compound, case, method, remark, mean length of the stretching bonds [Å]
α-cristobalite SiO2(101) with a single-silanol density of 4.9 nm⁻², "band of the Ga-O stretch of O bonded to Ga and Hf (the higher in wavenumber of 2 such; one mode per cell) at the reacting site after the step Hf-O-H* + GaMe3 → Hf-O-GaMe2* + CH4 (earlier: HfCl4 binds at O-H and loses Cl as HCl, then H2O replaces the grafted group's Cl with OH, releasing HCl (three times)), 1.6 nm² supercell", rev-vdW-DF2, the product may have lower forms, 1.938